DFT results

GGA-PBEsol gives NbVMo₄ (Cmmm) a polycrystalline P-wave velocity of 6.395 km/s, a transverse wave speed cT in a polycrystalline solid of 3.333 km/s and a Debye characteristic temperature from elastic data of 447.8 K.